DFT results

Q: What does r2SCAN ΔSCF on r2SCAN+rVV10 geometries give for a surface O atom (bonded to Si, and to Hf of the adsorbate; 0.3 Å below the adsorbate-free surface's top heavy atom) beside the adsorbed product of the step Hf-O-H* + SiH(NMe2)3 → Hf-O-SiH(NMe2)2* + HNMe2 (earlier: HfCl4 binds at O-H and loses Cl as HCl, then H2O replaces the grafted group's Cl with OH, releasing HCl (three times)) on α-cristobalite SiO2 (101) with silanol number αOH = 4.9 nm⁻² (single silanols) (surface coverage 0.61 nm⁻²) (remark: its lab check passed, but had no case like this; the product may have lower forms)?
A: The O 1s binding energy (referenced to the vacuum level of the adsorbate-free surface, calibrated to one measured line) is 536.86 eV, the O 1s BE shift from the substrate signal is -1.11 eV, the initial-state component of the O 1s binding energy shift with respect to the substrate line is -0.54 eV and the relaxation contribution to the O 1s chemical shift with respect to the substrate peak is -0.57 eV.